First-principles data

When IrRhZnGa in No. 216 (under biaxial strain of +3% in the (110) plane) is calculated with GGA-PBEsol, the atomic volume is 13.8 Å³/atom.